Task: estimate the HSE06 on r2SCAN+rVV10 geometries result for HfO2:Sc (Pca2₁, 12.5% cation-site substitution, 3.12% of O sites vacant for charge balance) ((001) film, 0% biaxial strain, Hf28Sc4O62 SQS cell, homogeneous polarization switching with polar and spacer layers interchanged).
Answer: computed band gap (at the transition state) 5.40 eV